First-principles data

Formula & Space group & Theory & Result \\
\hline
DyPt₃Si₂(211) surface & #74 & r2SCAN meta-GGA & work function 4.55 eV \\
WAl3 & I4/mmm & r2SCAN meta-GGA & formation energy -0.12 eV per atom \\